First-principles data

compound & symmetry & method & calculated band-gap energy (incl. SOC) [eV] \\
\hline
Gd16ScAl15O47 & P1 & HSE06 & 2.82 \\